DFT results

Task: estimate the r²SCAN result for a neutral W vacancy in D019 WIr$_3$ (P6$_3$/mmc, hexagonal) (supercell of 24 atoms).
Answer: electronic DOS in a window of about ±0.4 eV centered on the Fermi energy 0.513 states/eV per atom